First-principles data

* Sn3GeBr8 in R-3m: r2SCAN+rVV10 nearest-neighbour Ge–Br distance 2.84 angstrom, nearest-neighbour Sn–Br distance 2.97 angstrom
* Bi$_{2}$Ti$_{2}$O$_{7}$ in Ima2, no. 46: r2SCAN nearest-neighbour Ti–O distance 1.81 angstrom, nearest-neighbour Bi–O distance 2.11 angstrom
* CdH$_{2}$I$_{5}$ in P1, no. 1: r2SCAN+rVV10 nearest-neighbour H–I distance 1.78 angstrom, nearest-neighbour Cd–I distance 2.74 angstrom
* V$_{8}$Zn in I4/mmm, no. 139: r2SCAN closest V–V contact distance 2.53 angstrom, nearest-neighbour V–Zn distance 2.63 angstrom